Computed values

Crystal  Case  Method  Remark  d_min(Cu–Cu) [Å]  d_max(Cu–Cu) [Å]  Copper–carbon bond distance to the adsorbate [Å]
pristine copper (111) substrate  surface Cu atom (bonded to 9 Cu, and to C of the adsorbate; level with the adsorbate-free surface's top heavy atom; one of 3 alike) beside the adsorbed product of the step Ni(CO)4 → Ni(CO)3* + CO*, adsorbed at a surface density of 1.14 × 10¹⁴ per cm²  r2SCAN+rVV10  the product may have lower forms  2.49  2.55  2.03